Simulation summary

Calculations on the (001) surface plane of FeCo4Ni7 in P-1 with r2SCAN meta-GGA yield a surface energy of 2.2 J/m2.

Calculations on the (100) surface plane of CuPtTe4 in P2/m with r2SCAN+rVV10 yield a surface energy of 0.3 J/m2.

With r2SCAN meta-GGA, we obtain for the (021) surface plane of TiNbOs in Cmcm a surface energy of 2.9 J/m2.

With r2SCAN meta-GGA, we obtain for the (120) surface plane of BaPbGeO4 in P212121 a surface energy of 0.6 J/m2.

Calculations on the (100) surface plane of Mo7TeF48 in Im-3m with r2SCAN+rVV10 yield a surface energy of 0.0 J/m2.

With r2SCAN+rVV10, we obtain for the (105) surface plane of LiHg2AlSe4 in I-4 a surface energy of 0.5 J/m2.

With r2SCAN+U, we obtain for the (201) surface plane of K2FeF5 in C2/m a surface energy of 0.3 J/m2.

Calculations on the (100) surface of ZnBeGe2N4 in I-4 with r2SCAN meta-GGA yield a surface energy of 2.5 J/m2.

With r2SCAN meta-GGA, we obtain for the (101) surface plane of AlGe in Pbca a surface energy of 0.8 J/m2.

With r2SCAN meta-GGA, we obtain for the (111) surface plane of Rb3Au7 in Cmmm a surface energy of 0.5 J/m2.

Calculations on the (111) surface plane of LuAgSb2 in P4/nmm with r2SCAN meta-GGA yield a surface energy of 0.7 J/m2.

Calculations on the (100) surface plane of TiAg3 in Pmmn with r2SCAN meta-GGA yield a surface energy of 1.3 J/m2.

Calculations on the (101) surface plane of SrGaP in Pnma with r2SCAN meta-GGA yield a surface energy of 0.7 J/m2.

Calculations on the (10-1) surface plane of Ag2HgSe2 in P21/c with r2SCAN+rVV10 yield a surface energy of 0.5 J/m2.

With r2SCAN meta-GGA, we obtain for the (11-26) surface plane of TaBe3 in R-3m a surface energy of 3.0 J/m2.

With r2SCAN+rVV10, we obtain for the (012) surface of HgTeSe2 in P21/c a surface energy of 0.3 J/m2.

Calculations on the (20-23) surface plane of TiMoN2 in P-6m2 with r2SCAN meta-GGA yield a surface energy of 2.5 J/m2.

Calculations on the (100) surface plane of chalcopyrite BeSnP2 with r2SCAN meta-GGA yield a surface energy of 1.0 J/m2.

With r2SCAN meta-GGA, we obtain for the (100) surface of BaSr4U3O14 in Cmce a surface energy of 1.1 J/m2.

Calculations on the (110) surface plane of Hf2Ta2Rh in I4/mmm with r2SCAN meta-GGA yield a surface energy of 2.2 J/m2.

Calculations on the (20-21) surface plane of Nb2PtAl3 in P63/mmc with r2SCAN+rVV10 yield a surface energy of 2.5 J/m2.

Calculations on the (110) surface plane of Ni8Pd3As4 in Fm-3m (no spin) with r2SCAN meta-GGA yield a surface energy of 1.5 J/m2.

With r2SCAN meta-GGA, we obtain for the (010) surface plane of 6H-SrIrO3 a surface energy of 1.1 J/m2.

With r2SCAN meta-GGA, we obtain for the (101) surface of WNi in P21/m (no spin) a surface energy of 2.9 J/m2.